Simulation summary

r2SCAN run on ZrNbN2 in Pmma finished: lattice constant a = 5.530 angstrom, lattice parameter b = 3.076 angstrom, lattice constant c = 5.331 angstrom, crystallographic density D_x = 7.768 g/cm3, average distance from each atom to its closest neighbor = 2.249 angstrom
PBEsol run on LaLiSb2 in P4/nmm finished: lattice constant a = 4.341 angstrom, lattice constant c = 10.87 angstrom, crystallographic density D_x = 6.314 g/cm3, average distance from each atom to its closest neighbor = 2.976 angstrom, shortest La–neighbor distance in the first coordination shell = 3.262 angstrom, longest La bond length in the first coordination shell = 3.582 angstrom